crystal & space group & case & theory & remark & result \\
\hline
BP & F$\bar{4}$3m & Sb_P at the (111) CTB, rotational twin, charge state 0 & r2SCAN (VASP) & - & Q$_{Bader}$(Sb), site nearest the fault plane 0.5 e; minimum Sb–B separation for the site nearest the fault plane 2.168 Å; Sb off-site displacement (site nearest the fault plane) 0.01 Å; QTAIM charge of Sb at a site remote from the fault 0.5 e; shortest Sb–B bond length far from the fault 2.165 Å; off-site shift Δr(Sb) at a site remote from the fault 0.00 Å \\
amorphous Si$_3$N$_4$ with one added Sb atom & - & net charge -1, mean of per-cell minimum-energy sites & r2SCAN & a learned potential made the glass; the guest binds to a flaw of the glass in some cells & Sb Bader charge 0.45 e; total magnetic moment 0 μ_B \\
Sb adatom on free-standing 1L 1H-MoS$_2$ with a MoS6 nanopore (one Mo and all six S bonded to it absent) & - & relaxed adsorption geometry & r2SCAN+rVV10 & - & Sb Bader charge -0.47 e; atomic moment of antimony by Hirshfeld analysis 0.03 μ_B; total magnetic moment 1 μ_B; shortest Sb–Mo interatomic distance 2.96 Å \\
alpha-Al$_2$O$_3$ & R$\bar{3}$c & Sb-for-Al substitution, charge 0, atom: Sb with 6 O at 2.12 to 2.25 Å, part of the defect & r2SCAN & - & ground-state partial charge on antimony from Bader analysis 2.04 e \\
amorphous Al$_2$O$_3$ with one added Sb atom & - & net charge -1, mean of per-cell minimum-energy sites & r2SCAN & a learned potential made the glass & Sb Bader charge -0.65 e; total magnetic moment 0 μ_B \\
BN & F$\bar{4}$3m & substitutional Sb on the B site at the (111) intrinsic stacking fault, defect charge of 0 & r2SCAN & - & Q$_{Bader}$(Sb), site nearest the fault plane 1.85 e; distance between antimony and its closest atom, for Sb on the site nearest the fault plane 1.968 Å; QTAIM charge of Sb at a site remote from the fault 1.92 e; shortest bond length of Sb in the bulk-like region away from the fault 1.924 Å; relaxation volume far from the fault 18.3 Å³ \\
Nb & Im$\bar{3}$m & Sb_Nb at the (112) CTB, laterally displaced from the ideal structure & r2SCAN & - & Q$_{Bader}$(Sb), site nearest the fault plane -1.08 e; distance between antimony and its closest atom, for Sb on the site nearest the fault plane 2.884 Å; QTAIM charge of Sb at a site remote from the fault -1.08 e; shortest bond length of Sb in the bulk-like region away from the fault 2.929 Å; relaxation volume far from the fault 2.4 Å³ \\
GaAs & F-43m & Sb on Ga's site at the antiphase boundary on (110), after sliding sideways from the ideal structure, charge 0 & r2SCAN (VASP) & - & Q$_{Bader}$(Sb), site nearest the fault plane 0.3 e; minimum Sb–As separation for the site nearest the fault plane 2.639 Å; Sb off-site displacement (site nearest the fault plane) 0.36 Å; QTAIM charge of Sb at a site remote from the fault 0.6 e; shortest Sb–As bond length far from the fault 2.733 Å; off-site shift Δr(Sb) at a site remote from the fault 0.03 Å \\
Si & P6$_3$/mmc & substitutional Sb on the Si site at the I3 (T2) (0001) stacking fault, defect charge of +1 & r2SCAN (VASP) & - & Q$_{Bader}$(Sb), site nearest the fault plane -0.4 e; minimum Sb–Si separation for the site nearest the fault plane 2.553 Å; Sb off-site displacement (site nearest the fault plane) 0.01 Å; QTAIM charge of Sb at a site remote from the fault -0.4 e; shortest Sb–Si bond length far from the fault 2.555 Å; off-site shift Δr(Sb) at a site remote from the fault 0.01 Å \\
C-type Y$_2$O$_3$ & - & Sb-for-Y substitution, charge 0, on the Y site with 6 O at 2.28 Å, atom: Sb with 6 O at 2.14 to 2.52 Å, part of the defect & r2SCAN & - & ground-state partial charge on antimony from Bader analysis 1.92 e \\
SiC & P6$_3$mc & Sb substituting for Si at the (0001) single Shockley-type stacking fault, (3,1) in Zhdanov notation,, 4H stacking, Zhdanov indices ordered towards the Si face, total charge +1 e & r2SCAN (VASP) & - & Q$_{Bader}$(Sb), site nearest the fault plane 1.7 e; minimum Sb–C separation for the site nearest the fault plane 2.059 Å; Sb off-site displacement (site nearest the fault plane) 0.00 Å; QTAIM charge of Sb at a site remote from the fault 1.7 e; shortest Sb–C bond length far from the fault 2.061 Å; off-site shift Δr(Sb) at a site remote from the fault 0.00 Å \\
InN & P6$_3$mc & antimony on an indium site at an I1-type (0001) stacking fault, defect charge of 0 & r2SCAN & the charge may not stay on the guest & Q$_{Bader}$(Sb), site nearest the fault plane 2.25 e; distance between antimony and its closest atom, for Sb on the site nearest the fault plane 2.029 Å; QTAIM charge of Sb at a site remote from the fault 2.26 e; shortest bond length of Sb in the bulk-like region away from the fault 2.028 Å; relaxation volume far from the fault 5.0 Å³ \\
lone antimony atom on a free-standing one-layer GaSe membrane with one missing Se atom in the top face & - & relaxed adsorption configuration, approached from below & r2SCAN+rVV10 & - & Sb Bader charge 0.04 e; atomic moment of antimony by Hirshfeld analysis 2.71 μ_B; total magnetic moment 3 μ_B; shortest Sb–Se interatomic distance 3.77 Å \\
single Sb atom on free-standing graphene with a one-ring six-atom hole & - & relaxed adsorption geometry & r2SCAN+rVV10 & - & Sb Bader charge 0.89 e; atomic moment of antimony by Hirshfeld analysis 0.51 μ_B; total magnetic moment 1 μ_B; shortest Sb–C interatomic distance 2.13 Å \\